Relaxed structures from a DFT study of an Al vacancy near the interface of SiO2 on the polar faces of Al0.25Ga0.75N

They can include metastable forms and reference structures, such as a clean host or a free molecule. Learned potentials proposed many of the starting structures, and made any amorphous part.

A periodic cell (Al19Ga59H6N75O73Si33, charge +4, net moment 1 μB), relaxed in r2SCAN:
265
Lattice="11.4786 0 0 -0.4415 11.4701 0 0.8757 -0.6175 24.9292" pbc="T T T"
N 2.375 8.88 0.437
N 8.586 7.251 0.539
N 4.704 11.133 0.6
N 9.503 4.225 0.722
N 0.256 6.482 0.734
N 5.49 8.008 0.711
N 6.361 5.035 0.823
N 3.394 5.765 0.768
N 1.954 0.459 0.887
N 7.311 1.996 0.86
N 4.228 2.757 0.893
N 1.127 3.441 0.88
N 10.83 9.618 0.877
N 7.866 10.404 0.875
N 10.453 1.181 0.951
Ga 4.159 9.376 1.221
Ga 6.875 0.174 1.345
Ga 3.82 0.919 1.296
Ga 8.169 5.486 1.332
Ga 2.007 7.085 1.28
Ga 10.405 7.767 1.256
Ga 7.303 8.597 1.333
Al 1.133 10.109 1.293
Ga 9.109 2.457 1.425
Ga 11.259 4.748 1.381
Al 5.096 6.272 1.443
Al 0.673 1.709 1.478
Ga 5.993 3.263 1.464
Ga 2.878 4.016 1.452
Al 9.573 10.914 1.468
N 10.392 7.791 3.244
N 4.207 9.31 3.246
N 1.203 10.052 3.221
N 6.878 0.18 3.308
N 3.818 0.947 3.288
N 11.284 4.759 3.329
N 8.151 5.524 3.298
N 5.104 6.302 3.329
N 2.077 7.085 3.278
N 7.266 8.561 3.288
N 9.557 10.867 3.347
N 0.727 1.719 3.352
N 9.083 2.486 3.38
N 6 3.293 3.396
N 2.91 4.066 3.387
Ga 2.048 0.399 3.877
Al 6.425 5.052 3.932
Al 3.354 5.821 3.926
Ga 0.277 6.551 3.9
Ga 8.637 7.301 3.909
Al 5.529 8.071 3.878
Al 2.48 8.831 3.887
Ga 10.893 9.569 3.887
Ga 7.768 10.364 3.903
Ga 4.672 11.119 3.891
Ga 10.431 1.2 3.952
Ga 7.309 1.972 3.954
Ga 4.224 2.739 3.958
Ga 1.138 3.506 3.984
Ga 9.514 4.287 3.961
N 2.049 0.413 5.848
N 6.436 5.051 5.84
N 3.332 5.838 5.839
N 5.537 8.107 5.807
N 2.518 8.82 5.832
N 10.443 1.202 5.907
N 7.305 1.945 5.907
N 4.215 2.749 5.927
N 1.11 3.531 5.935
N 9.573 4.311 5.92
N 0.317 6.531 5.891
N 8.663 7.319 5.869
N 10.904 9.586 5.859
N 7.751 10.408 5.877
N 4.714 11.125 5.889
Al 6.897 0.192 6.431
Ga 9.096 2.499 6.446
Al 2.044 7.067 6.45
Ga 7.331 8.595 6.432
Al 4.255 9.364 6.371
Ga 9.563 10.863 6.447
Ga 3.793 0.943 6.463
Ga 0.75 1.708 6.492
Ga 6.006 3.272 6.499
Ga 2.884 4.063 6.51
Al 11.311 4.797 6.514
Ga 8.192 5.543 6.527
Ga 5.103 6.306 6.483
Ga 10.443 7.805 6.488
Ga 1.185 10.11 6.475
N 4.331 9.376 8.3
N 6.914 0.219 8.365
N 9.094 2.499 8.378
N 11.328 4.795 8.432
N 2.075 7.076 8.382
N 7.317 8.574 8.408
N 9.59 10.854 8.417
N 3.766 0.984 8.479
N 0.813 1.655 8.463
N 5.97 3.31 8.478
N 2.915 4.052 8.477
N 8.133 5.521 8.501
N 5.145 6.326 8.518
N 10.43 7.824 8.454
N 1.242 10.151 8.507
Ga 4.702 11.189 8.844
Ga 10.448 1.232 8.896
Al 5.591 8.103 8.86
Ga 2.587 8.844 8.878
Ga 7.787 10.367 8.938
Ga 7.337 2.021 9.003
Al 4.214 2.787 8.963
Ga 9.543 4.271 9.04
Al 2.076 0.42 9.139
Ga 1.144 3.478 9.091
Al 6.409 5.041 9.141
Ga 0.308 6.59 9.086
Ga 8.656 7.305 9.084
Ga 10.938 9.582 9.068
Ga 3.354 5.821 9.173
N 10.414 1.262 10.799
N 4.154 2.832 10.802
N 5.496 8.371 10.805
N 3.18 8.56 10.863
N 7.799 10.376 10.896
N 7.377 2.011 10.994
N 9.557 4.204 10.962
N 0.379 6.709 11.04
N 8.614 7.296 11.03
N 1.049 3.373 11.081
N 6.383 4.962 11.141
N 10.899 9.624 11.052
N 2.076 0.429 11.184
N 3.228 5.853 11.235
N 4.348 8.517 11.291
Ga 9.571 10.95 11.251
Ga 7.112 0.264 11.623
Ga 3.832 1.153 11.629
Al 0.577 1.6 11.61
Al 9.16 2.465 11.579
Ga 5.902 3.085 11.575
Ga 11.312 4.828 11.58
Ga 2.772 3.956 11.731
Ga 8.242 5.475 11.679
Ga 7.406 8.629 11.671
Al 2.006 7.252 11.806
Ga 10.394 7.827 11.811
Ga 4.948 5.8 12.083
Ga 0.806 10.381 12.148
O 11.522 0.33 13.039
O 5.018 1.857 12.992
O 1.706 8.952 13.057
O 6.743 -0.26 13.248
O 9.335 1.784 13.173
H 2.949 3.774 13.23
O 11.384 5.2 13.339
H 10.351 7.984 13.334
O 8.667 5.135 13.379
O 7.327 8.746 13.444
O 5.079 5.86 13.849
Si 10.138 0.695 14.051
Si 10.04 5.137 14.232
Si 7.201 10.19 14.152
O 8.748 10.84 14.219
O 3.221 7.499 14.444
Si 5.055 2.132 14.641
Si 2.548 8.96 14.558
O 3.695 10.107 14.569
O 6.248 3.241 14.731
O 3.578 2.603 15.076
O 10.075 3.776 15.091
Si 4.066 6.23 15.076
O 2.908 5.115 15.272
O 9.993 6.393 15.257
O 10.723 1.266 15.419
O 5.367 0.812 15.476
O 6.277 10.056 15.475
O 1.055 3.147 15.656
Si 4.789 10.688 15.678
Si 2.582 3.63 15.845
O 7.588 5.446 15.831
O 1.576 9.144 15.796
Si 10.983 2.793 15.971
Si 6.958 3.95 16.034
Si 8.758 6.512 16.287
O 8.353 8.088 16.406
O 4.854 6.527 16.474
O 10.65 9.431 16.551
O 7.99 2.888 16.66
O 5.733 4.159 17.075
Si 0.659 9.14 17.145
O 4.224 10.347 17.144
Si 9.185 9.223 17.228
O 2.874 3.623 17.402
O 8.332 10.592 17.397
O 10.463 2.871 17.505
Si 5.419 5.606 17.748
O 9.267 6.055 17.751
O 0.808 7.714 17.908
Si 8.902 2.792 18.012
O 1.119 10.319 18.168
O 6.761 6.078 18.556
Si 4.526 10.907 18.65
O 6.53 -0.21 18.697
Si 8.124 -0.134 18.715
O 8.627 1.391 18.734
O 9.539 8.745 18.737
Si 2.93 4.444 18.782
O 4.233 5.412 18.814
O 4.15 0.827 18.871
O 8.446 3.977 19.026
O 1.633 5.386 18.955
Si 8.287 5.592 18.955
Si 1.211 6.914 19.272
O 4.132 9.747 19.719
Si 0.876 10.885 19.686
O 1.762 0.961 19.845
O 3.058 3.25 19.845
Si 3.227 1.652 19.93
O 2.481 7.651 19.959
Si 9.561 9.701 20.056
O 8.212 10.579 20.053
O 10.798 10.735 20.056
O 8.795 6.249 20.34
O 11.435 6.834 20.297
Si 3.017 9.013 20.645
O 1.755 10.031 20.751
Si 10.029 7.038 21.038
O 9.691 8.614 21.229
O 3.975 1.511 21.356
O 5.918 -0.276 22.008
O 3.545 8.673 22.164
Si 5.056 1.012 22.384
O 10.115 6.5 22.597
O 6.274 1.966 22.935
O 6.099 8.677 23.167
O 11.601 4.275 23.291
O 1.579 7.302 23.276
O 5.473 4.039 23.404
O 8.932 4.188 23.381
O 2.867 4.657 23.396
O 1.604 0.924 23.527
O 10.237 1.947 23.456
O 7.463 6.266 23.462
O 4.824 6.522 23.502
Si 2.689 8.409 23.532
Ga 6.071 10.422 23.542
O 8.25 -0.508 23.594
O 8.687 8.373 23.644
O 10.391 10.368 23.607
O 4.185 0.524 23.696
Ga 1.302 5.559 23.702
Si 9.051 6.817 23.747
O 1.969 9.869 23.711
Si 10.324 3.498 23.832
Ga 7.21 4.282 23.805
Ga 11.338 0.615 23.886
Si 4.306 5.035 23.91
Si 6.193 7.298 23.874
Si 8.92 9.914 24.025
Si 2.728 -0.059 24.059
H 8.216 1.353 24.763
H 5.156 2.201 24.804
H 2.025 2.818 24.783
H 11.646 9.093 24.785

A periodic cell (Al19Ga59H6N75O73Si33, net moment 1 μB), relaxed in r2SCAN:
265
Lattice="11.4786 0 0 -0.4415 11.4701 0 0.8757 -0.6175 24.9292" pbc="T T T"
N 8.515 7.157 0.503
N 2.329 8.822 0.456
N 4.652 11.053 0.585
N 9.435 4.142 0.683
N 6.266 4.881 0.747
N 3.322 5.703 0.726
N 0.188 6.432 0.709
N 5.442 7.924 0.693
N 1.064 3.383 0.846
N 10.783 9.549 0.847
N 1.914 0.41 0.868
N 10.408 1.119 0.924
N 7.258 1.894 0.864
N 4.163 2.682 0.944
N 7.815 10.321 0.858
Ga 10.322 7.699 1.234
Ga 4.122 9.293 1.222
Ga 6.819 0.077 1.349
Ga 3.777 0.836 1.31
Ga 11.185 4.687 1.341
Ga 8.059 5.386 1.255
Ga 1.949 7.02 1.272
Ga 7.246 8.507 1.309
Al 1.083 10.057 1.274
Ga 9.049 2.378 1.403
Ga 2.817 3.959 1.425
Al 5.048 6.162 1.378
Al 9.521 10.845 1.44
Al 0.626 1.647 1.456
Ga 5.939 3.157 1.494
N 8.078 5.439 3.242
N 10.32 7.715 3.214
N 4.148 9.222 3.225
N 1.144 9.978 3.196
N 6.814 0.083 3.302
N 3.767 0.849 3.287
N 0.668 1.641 3.32
N 9.019 2.398 3.348
N 11.213 4.683 3.287
N 5.047 6.212 3.28
N 2.014 7.009 3.258
N 7.201 8.477 3.26
N 9.493 10.79 3.312
N 5.948 3.198 3.407
N 2.847 3.99 3.359
Ga 1.989 0.321 3.873
Ga 10.37 1.119 3.932
Ga 4.162 2.649 3.944
Ga 9.438 4.204 3.925
Al 6.364 4.967 3.913
Al 3.301 5.742 3.904
Ga 0.208 6.475 3.877
Ga 8.563 7.213 3.886
Al 5.465 7.983 3.865
Al 2.424 8.758 3.881
Ga 10.83 9.495 3.865
Ga 7.709 10.271 3.904
Ga 4.614 11.015 3.919
Ga 7.253 1.87 3.959
Ga 1.073 3.429 3.95
N 1.985 0.336 5.819
N 6.382 4.965 5.807
N 3.277 5.754 5.805
N 8.588 7.238 5.84
N 5.466 8.024 5.782
N 2.458 8.74 5.811
N 10.836 9.509 5.816
N 10.375 1.112 5.869
N 7.245 1.839 5.894
N 4.161 2.652 5.885
N 1.045 3.441 5.883
N 9.499 4.215 5.874
N 0.245 6.448 5.853
N 7.684 10.311 5.858
N 4.649 11.005 5.893
Ga 9.034 2.399 6.449
Al 1.983 6.988 6.426
Ga 9.492 10.777 6.446
Al 6.828 0.087 6.463
Ga 3.74 0.844 6.471
Ga 0.675 1.62 6.48
Ga 5.949 3.182 6.481
Ga 2.828 3.962 6.463
Al 11.24 4.698 6.463
Ga 8.134 5.46 6.513
Ga 5.059 6.23 6.478
Ga 10.368 7.738 6.462
Ga 7.246 8.506 6.463
Al 4.19 9.25 6.452
Ga 1.117 10.031 6.468
N 2.002 6.98 8.328
N 6.84 0.107 8.356
N 3.718 0.892 8.421
N 0.719 1.576 8.427
N 9.036 2.392 8.369
N 5.922 3.218 8.438
N 2.861 3.931 8.402
N 11.25 4.676 8.352
N 10.362 7.767 8.411
N 7.228 8.483 8.418
N 4.242 9.223 8.395
N 1.146 10.099 8.435
N 9.511 10.768 8.386
N 8.094 5.444 8.47
N 5.115 6.22 8.46
Al 4.168 2.679 8.935
Ga 10.373 1.114 8.955
Ga 7.269 1.908 9.015
Ga 9.48 4.168 9.018
Ga 3.325 5.704 9.043
Ga 0.209 6.47 8.967
Ga 2.448 8.767 8.978
Ga 7.726 10.279 8.985
Ga 4.625 11.055 8.967
Al 2.022 0.368 9.093
Ga 1.087 3.389 9.054
Al 6.375 4.942 9.124
Ga 8.597 7.241 9.089
Al 5.527 7.973 9.057
Ga 10.861 9.537 9.081
N 4.133 2.757 10.769
N 5.141 -0.137 10.879
N 10.356 1.142 10.858
N 9.495 4.102 10.932
N 0.235 6.484 10.897
N 2.199 8.67 10.902
N 7.774 10.29 10.917
N 7.324 1.934 10.972
N 1.039 3.307 11.011
N 3.275 5.735 11.038
N 8.645 7.231 11.03
N 5.713 7.795 10.972
N 2.049 0.409 11.055
N 6.38 4.904 11.094
N 10.901 9.581 11.065
Al 1.935 6.911 11.364
Ga 11.245 4.668 11.543
Ga 9.527 10.843 11.453
Ga 6.924 0.13 11.551
Ga 3.821 1.061 11.589
Al 0.584 1.534 11.608
Al 9.081 2.374 11.569
Ga 5.869 3.066 11.574
Ga 8.22 5.406 11.64
Ga 2.798 3.897 11.658
Ga 7.369 8.538 11.707
Ga 5.04 6.16 11.838
Ga 10.42 7.755 11.753
Ga 1.204 10.109 11.8
O 5.013 1.962 13.026
O 11.645 0.849 13.174
H 2.844 3.812 13.177
O 6.954 -0.047 13.312
O 9.307 2.076 13.255
O 11.398 5.154 13.282
H 10.564 7.863 13.271
O 8.697 5.256 13.365
O 7.513 8.906 13.475
O 1.778 9.797 13.484
O 4.967 6.061 13.654
Si 10.254 1.015 14.017
O 9.016 11.009 13.975
Si 7.436 10.385 14.113
Si 10.076 5.249 14.194
O 3.186 7.754 14.465
Si 5.135 2.287 14.641
O 6.321 3.425 14.712
Si 2.717 9.303 14.685
O 4.069 10.209 14.733
Si 4.048 6.446 14.931
O 3.673 2.775 15.132
O 10.107 4.003 15.211
O 2.922 5.293 15.221
O 10.069 6.56 15.178
O 10.633 1.471 15.519
O 6.656 10.353 15.549
O 5.531 1.029 15.555
O 1.1 3.291 15.691
Si 2.633 3.811 15.816
O 7.682 5.639 15.831
Si 5.124 10.891 15.763
Si 11.021 2.975 16.023
Si 7.038 4.131 16.001
O 1.957 9.39 16.104
O 4.917 6.687 16.326
Si 8.89 6.688 16.262
O 8.593 8.286 16.491
O 8.044 3.068 16.688
O 10.905 9.629 16.662
O 5.814 4.348 17.047
Si 0.901 9.333 17.302
Si 9.436 9.407 17.322
O 4.608 10.531 17.253
O 2.91 3.838 17.384
O 8.574 10.768 17.536
O 10.526 3.084 17.578
Si 5.482 5.827 17.623
O 9.375 6.184 17.726
Si 8.955 2.989 18.036
O 0.936 7.869 18.03
O 6.826 6.314 18.447
O 1.307 10.489 18.385
O 4.312 5.658 18.72
Si 8.359 0.03 18.85
O 8.716 1.596 18.797
Si 3.073 4.609 18.772
O 9.808 8.954 18.842
Si 4.786 10.973 18.799
Si 8.324 5.792 18.898
O 6.783 -0.162 18.97
O 8.455 4.176 19.038
O 4.394 0.875 19.071
O 1.758 5.498 19.081
Si 1.3 7.022 19.371
O 3.356 3.403 19.797
O 4.331 9.724 19.752
Si 1.588 -0.39 19.892
O 2.047 1.154 20.065
Si 3.54 1.827 20.083
O 2.527 7.785 20.091
Si 9.833 9.865 20.193
O 8.535 10.812 20.187
O 8.802 6.488 20.273
O 11.487 6.871 20.347
O 11.087 10.875 20.326
Si 3.207 9.098 20.743
O 2.072 10.241 20.919
Si 10.07 7.124 21.06
O 9.867 8.715 21.313
O 4.362 1.869 21.473
O 5.829 -0.273 22.059
O 3.662 8.662 22.251
Si 5.274 1.139 22.566
O 10.049 6.443 22.557
O 5.368 4.17 23.235
O 6.16 8.623 23.159
O 11.491 4.284 23.274
O 1.581 7.3 23.252
O 6.466 1.92 23.351
O 10.239 1.901 23.378
O 8.8 4.078 23.387
O 2.774 4.678 23.352
O 7.396 6.229 23.415
O 1.581 0.858 23.491
O 4.688 6.597 23.546
Ga 6.044 10.365 23.512
O 8.233 -0.577 23.57
O 8.725 8.309 23.62
Si 2.729 8.362 23.562
O 10.365 10.322 23.618
O 4.164 0.625 23.715
Ga 7.038 3.698 23.723
Ga 1.215 5.56 23.68
Si 8.949 6.722 23.703
O 2.024 9.839 23.71
Si 10.236 3.447 23.793
Si 6.158 7.226 23.846
Ga 11.314 0.569 23.87
Si 4.224 5.058 23.853
Si 2.75 -0.072 24.034
Si 8.891 9.843 24.013
H 1.97 2.757 24.749
H 8.099 1.246 24.767
H 11.603 9.024 24.755
H 5.13 2.103 24.858

A periodic cell (Al19Ga59H6N75O73Si33, charge +4, net moment 1 μB), relaxed in r2SCAN:
265
Lattice="11.4786 0 0 -0.4415 11.4701 0 0.8757 -0.6175 24.9292" pbc="T T T"
N 2.302 8.83 0.445
N 8.505 7.189 0.513
N 4.613 11.064 0.594
N 9.416 4.168 0.707
N 0.175 6.435 0.709
N 5.412 7.942 0.702
N 7.22 1.932 0.846
N 6.273 4.97 0.807
N 3.312 5.71 0.758
N 1.857 0.403 0.879
N 10.358 1.129 0.934
N 4.129 2.698 0.895
N 1.034 3.387 0.863
N 10.742 9.555 0.864
N 7.775 10.327 0.858
Ga 10.313 7.707 1.236
Ga 4.081 9.309 1.227
Ga 6.788 0.107 1.326
Ga 3.726 0.856 1.285
Ga 8.08 5.427 1.312
Ga 1.922 7.03 1.27
Ga 7.218 8.525 1.323
Al 1.042 10.053 1.282
Ga 9.014 2.399 1.411
Ga 2.782 3.958 1.439
Ga 11.171 4.697 1.361
Al 5.011 6.209 1.437
Al 9.48 10.854 1.44
Al 0.577 1.654 1.462
Ga 5.899 3.195 1.451
N 10.287 7.72 3.225
N 1.099 9.985 3.215
N 6.772 0.107 3.284
N 3.715 0.879 3.271
N 0.621 1.656 3.333
N 11.177 4.694 3.312
N 8.046 5.454 3.282
N 5.001 6.233 3.334
N 1.971 7.015 3.276
N 7.156 8.486 3.29
N 4.106 9.23 3.261
N 9.45 10.8 3.319
N 8.974 2.415 3.364
N 5.893 3.221 3.38
N 2.804 3.996 3.373
Ga 1.945 0.341 3.861
Ga 10.325 1.129 3.929
Ga 7.196 1.895 3.939
Ga 9.406 4.212 3.943
Al 6.323 4.97 3.919
Al 3.244 5.742 3.913
Ga 0.166 6.481 3.888
Ga 8.536 7.226 3.892
Al 5.424 7.997 3.895
Al 2.369 8.761 3.881
Ga 10.779 9.502 3.862
Ga 7.662 10.3 3.883
Ga 4.567 11.056 3.882
Ga 4.118 2.667 3.954
Ga 1.032 3.438 3.969
N 1.932 0.356 5.823
N 6.323 4.956 5.828
N 3.204 5.745 5.831
N 2.383 8.739 5.85
N 10.767 9.507 5.833
N 10.326 1.119 5.879
N 7.173 1.853 5.882
N 4.098 2.673 5.916
N 0.99 3.458 5.918
N 9.442 4.226 5.903
N 0.19 6.447 5.885
N 8.556 7.236 5.855
N 5.416 8.018 5.885
N 7.628 10.334 5.851
N 4.588 11.047 5.856
Al 6.758 0.106 6.446
Ga 8.963 2.398 6.416
Al 1.914 6.963 6.431
Ga 7.259 8.532 6.404
Al 4.117 9.321 6.361
Ga 1.03 10.07 6.424
Ga 9.433 10.791 6.439
Ga 3.682 0.863 6.49
Ga 0.624 1.638 6.482
Ga 5.888 3.173 6.51
Ga 2.76 3.963 6.52
Al 11.178 4.705 6.495
Ga 8.071 5.465 6.515
Ga 4.971 6.161 6.455
Ga 10.328 7.733 6.487
N 6.763 0.101 8.336
N 8.947 2.377 8.332
N 4.161 9.279 8.315
N 3.642 0.901 8.444
N 0.666 1.59 8.446
N 11.167 4.692 8.408
N 1.936 6.976 8.393
N 7.188 8.48 8.407
N 9.445 10.76 8.402
N 5.85 3.223 8.486
N 2.778 3.969 8.493
N 7.997 5.457 8.49
N 10.303 7.753 8.458
Al 5.443 7.985 8.494
N 1.08 10.108 8.458
N 5.009 6.211 8.55
Ga 2.381 8.78 8.636
Ga 10.309 1.137 8.885
Ga 7.63 10.29 8.947
Ga 7.201 1.882 9.021
Al 4.087 2.682 8.974
Ga 9.364 4.142 8.962
Al 1.958 0.376 9.129
Ga 0.996 3.401 9.092
Ga 0.154 6.475 9.061
Ga 8.528 7.228 9.095
Ga 10.807 9.523 9.075
Ga 4.568 11.1 9.056
Al 6.3 4.938 9.17
Ga 3.213 5.727 9.22
N 10.288 1.149 10.789
N 4.049 2.716 10.815
N 9.294 4.009 10.868
N 7.676 10.258 10.891
N 4.588 11.114 10.937
N 7.267 1.845 10.972
N 0.175 6.466 10.985
N 1.946 0.43 11.091
N 0.869 3.336 11.116
N 8.563 7.202 11.067
N 10.835 9.58 11.062
N 6.323 4.882 11.209
Ga 9.439 10.854 11.223
N 3.126 5.718 11.272
Ga 3.818 0.921 11.529
Ga 10.969 4.662 11.504
N 4.334 8.745 11.52
Ga 6.743 0.061 11.577
Al 0.461 1.535 11.586
Al 8.988 2.28 11.562
Ga 5.831 2.946 11.576
N 5.315 8.237 11.632
Ga 2.69 3.714 11.742
Ga 8.224 5.383 11.666
Ga 10.397 7.757 11.787
Ga 7.611 8.621 11.837
Ga 4.851 5.695 12.124
Al 1.602 6.356 12.151
Ga 0.762 10.434 12.165
O 9.817 5.364 12.941
O 5.097 1.894 13.01
O 11.57 0.439 13.057
O 9.444 1.958 13.212
O 1.804 9.368 13.196
O 7.048 -0.095 13.319
H 2.765 3.635 13.266
H 10.457 8.034 13.292
O 0.81 5.751 13.55
O 7.561 8.857 13.582
O 5.106 5.964 13.853
Si 10.247 0.853 14.074
Si 10.827 5.494 14.243
Si 7.4 10.344 14.245
O 8.944 10.968 14.352
O 3.333 7.711 14.474
Si 5.319 2.251 14.601
O 6.547 3.354 14.584
Si 2.688 9.207 14.585
O 3.9 10.293 14.649
O 10.71 4.085 14.982
O 3.932 2.869 15.109
Si 4.143 6.435 15.096
O 10.352 6.669 15.218
O 10.87 1.48 15.405
O 3.018 5.299 15.376
O 5.62 0.985 15.529
O 7.942 5.592 15.506
O 6.461 10.183 15.558
Si 4.99 10.86 15.746
O 1.417 3.105 15.769
Si 2.877 3.768 15.912
Si 7.239 4.135 15.853
O 1.81 9.312 15.911
Si 11.307 2.945 15.964
Si 9.033 6.653 16.165
O 5.013 6.732 16.449
O 8.595 8.207 16.369
O 8.295 3.113 16.51
O 10.853 9.597 16.603
O 6.029 4.4 16.895
Si 0.856 9.291 17.208
Si 9.381 9.349 17.236
O 4.418 10.55 17.221
O 8.489 10.688 17.405
O 10.694 3.089 17.458
O 3.187 3.754 17.465
O 9.484 6.103 17.614
Si 5.642 5.786 17.659
Si 9.12 2.951 17.912
O 0.941 7.851 17.966
O 1.313 10.455 18.25
O 7.004 6.272 18.412
O 8.831 1.535 18.6
Si 5.163 -0.412 18.738
Si 8.322 0.01 18.708
O 6.728 -0.051 18.783
Si 3.198 4.606 18.821
O 4.531 5.536 18.798
Si 8.492 5.718 18.841
O 9.704 8.863 18.752
O 8.605 4.101 18.942
O 4.345 0.969 19.015
O 1.901 5.555 18.972
Si 1.378 7.048 19.314
Si 1.503 -0.414 19.744
O 4.331 9.863 19.785
O 1.899 1.153 19.851
O 3.273 3.428 19.91
Si 3.373 1.822 20.001
O 2.606 7.84 20.005
Si 9.745 9.811 20.079
O 8.438 10.755 20.056
O 10.999 10.825 20.135
O 8.972 6.372 20.229
O 11.603 6.896 20.346
Si 3.179 9.175 20.705
O 1.986 10.271 20.827
Si 10.164 7.117 21.032
O 9.843 8.696 21.237
O 4.019 1.68 21.477
O 5.892 -0.243 22.039
O 3.597 8.758 22.245
Si 5.04 1.032 22.475
O 10.115 6.5 22.57
O 6.25 1.937 23.134
O 1.612 7.238 23.213
O 6.086 8.62 23.154
O 11.54 4.232 23.288
O 10.154 1.914 23.428
O 5.406 4.016 23.363
O 8.88 4.194 23.372
O 2.8 4.592 23.387
O 7.401 6.213 23.434
O 1.522 0.87 23.512
O 4.75 6.483 23.495
Si 2.664 8.381 23.536
Ga 5.993 10.358 23.542
O 8.174 -0.567 23.594
O 8.647 8.313 23.597
O 10.314 10.326 23.615
O 4.108 0.448 23.704
Ga 1.246 5.519 23.677
Si 9 6.752 23.701
O 1.867 9.802 23.725
Si 10.257 3.461 23.819
Ga 7.144 4.215 23.79
Ga 11.249 0.577 23.87
Si 4.232 4.99 23.897
Si 6.134 7.24 23.86
Si 2.639 -0.119 24.048
Si 8.843 9.848 24.008
H 8.116 1.292 24.75
H 5.073 2.144 24.809
H 1.934 2.765 24.765
H 11.567 9.036 24.772
